Calculated properties

Crystal & Case & Method & Mean d(Sn–O_alcohol) [angstrom] & avg. d(Sn–O_carboxyl) [angstrom] & Sn–water bond distance (avg.) [angstrom] & Number of H-bonds donated by the solute to the outer waters & Number of hydrogen bonds accepted from outer-sphere water molecules \\
\hline
aqueous [Sn(C6H4O7)(H2O)]²⁻ & seesaw, singlet, ligand bound by 1 alcohol O and 2 carboxyl O; ligand, in any protonation state: citrate & B3LYP-D4/C-PCM with 12 explicit outer waters & 2.092 & 2.288 & 2.568 & 1 & 10 \\